DFT results

| Compound | Space group | Theory | DOS within ~0.4 eV of EF [states/eV per atom] |
|---|---|---|---|
| tetragonal InPt2Mg | P4/mmm | HSE06 | 0.229 |
| monoclinic MoTa4Se10 | Cm | HSE06+D3(BJ) | 0.444 |